Cs2HfPCl [P-6m2] by DFT (PBEsol) -> E_f -0.72 eV/atom
BaCoMn2O6 [C2/m] by PBE+U -> E_f -2.03 eV/atom
TiW4 [R-3m] by DFT (PBE) -> E_f -0.10 eV/atom
Pb3C2Ge [P3m1] by DFT (PBEsol) -> E_f 1.15 eV/atom
NbCu [R-3m] by DFT (PBEsol) -> E_f 0.25 eV/atom
Ti3WSi8 [Amm2] by r2SCAN meta-GGA -> E_f -0.24 eV/atom
B3AlN2Sb2 [Pmm2] by PET-OMAD-S (machine-learned potential) -> E_f 0.21 eV/atom
YCu2Ge2 [I4/mmm] by DFT (PBEsol) -> E_f -0.56 eV/atom
PbSnSbF [Amm2] by rev-vdW-DF2 -> E_f -0.65 eV/atom
TaNbSe5 [Pm] by PET-OMAD-S (machine-learned potential) -> E_f -0.43 eV/atom
SnCdGe2N4 [Cm] by DFT (PBEsol) -> E_f 0.08 eV/atom
AuInSn [Cm] by PET-OMat-S (machine-learned potential) -> E_f -0.20 eV/atom
HfTiN2 [P4/mmm] by rSCAN (remark: doubtful: it includes the strain energy of another functional's geometry) -> E_f -1.97 eV/atom
GeBi4Te7 [P-3m1] by PET-OMAD-S (machine-learned potential) (remark: doubtful: it includes the strain energy of another functional's geometry) -> E_f -0.20 eV/atom; vs observed: formation enthalpy = -191 kJ/mol
HfZrFe2Al2 [P-62m] by PET-OMat-S (machine-learned potential) -> E_f -0.38 eV/atom
InBaF3 [Pm-3m] by DFT (PBE) -> E_f -2.48 eV/atom